Calculated properties

MgSc2B6 [P6/mmm], (10-10) surface, 18.6 Å film | DFT-r2SCAN | near-Fermi-level density of states (DOS, window half-width ≈ 0.2 eV) 0.202 states/eV per atom
rhombohedral Rh<sub>4</sub>P<sub>4</sub>Se<sub>3</sub>S [R3, no. 146] | mBJ (remark: doubtful) | electron band mass 1.38 m₀
tetragonal CaMnRhP<sub>2</sub> [I-4m2, no. 119], neutral O<sub>i</sub> center, 25-atom cell | N12 | near-Fermi-level density of states (DOS, window half-width ≈ 0.4 eV) 0.471 states/eV per atom
rhombohedral SrMg<sub>2</sub>Rh [R3m, no. 160] | r2SCAN+SOC | near-Fermi-level density of states (DOS, window half-width ≈ 0.4 eV) 0.472 states/eV per atom
CaPd<sub>2</sub>Sn, (001)-cut slab, about 11 Å thick (on the ordered crystal's own axes), with Cd for the outermost Ca | WC | calculated band gap 0.00 eV
tetragonal Rb<sub>3</sub>ZnH<sub>5</sub> [I4/mcm, no. 140] | r2SCAN+rVV10 | calculated largest eigenvalue gap in the neighborhood of the Fermi level 3.642 eV | calculated energy gap between occupied and unoccupied states 3.642 eV
CoPdSi [P4/nmm], (100) surface, 10.5 Å film | PET-OMat-S (machine-learned potential) | E<sub>surf</sub> 1.83 J/m²
monoclinic CoSe<sub>2</sub> (001) surface [C2/m, no. 12], 8.0 Å film | DFT-r2SCAN | electron work function 4.99 eV